Simulation summary

Calculations on a single tin adatom on the fluorine-terminated (111) surface of silicon (one fluorine atom per top-layer atom) with r2SCAN+rVV10 (remark: this method missed its lab check on metal adatoms; a lower site may have been missed; an idealized termination; one such structure, met by chance) yield an adsorption energy relative to the gas-phase atom after incorporation into or restructuring of the surface of -1.849 eV.